We ran r²SCAN+rVV10 on orthorhombic Cs$_3$BN$_2$ (Immm, #71) and found that its average volume per atom is 24.9 Å³ per atom.

We ran BEEF-vdW on CsNbWO6 (P41) and found that its average volume per atom is 16.5 Å³ per atom.

We ran PBEsol on orthorhombic HoCuAl$_2$ (Cmcm, #63) and found that its shear modulus μ is 59 GPa and its Young's modulus (Y) is 146 GPa.

When BAsO3 (P21) is calculated with r2SCAN, the static ε$_r$ is 4.6.

When monoclinic BaCeAg$_2$O$_4$ (C2/m, #12) is calculated with DD-r²SCANH with spin-orbit coupling, the calculated band gap is 3.93 eV.

When monoclinic In$_2$Te$_2$Se (Cc, #9) is calculated with r²SCAN+rVV10, the volumetric mass density is 5.51 g/cm^3, the ΔE vs. competing phases is 7 meV atom⁻¹ and the cohesive energy is 3.09 eV/atom.

We ran r²SCAN, for the best-conducting or the mean polarisation on monoclinic BaHf$_2$S$_4$ (P2/m, #10) and found that its lowest plasmon energy for the most conductive or the average polarisation is 1.82 eV.

We ran the Bethe-Salpeter equation (on r²SCAN's bands) on RbNa3HF3 (Pm-3m) and found that its Bethe-Salpeter binding energy E$_b$ of the first singlet exciton is 1.751 eV, its energy of the first bright exciton relative to the lowest singlet exciton is 0.000 meV, its total oscillator strength f$_{tot}$ of the first bright exciton is 11.61 per nm³, its oscillator strength of the first bright exciton along its strongest polarization direction is 11.6 per nm³ and its energy of the lowest singlet exciton relative to the lowest triplet is 1012.9 meV.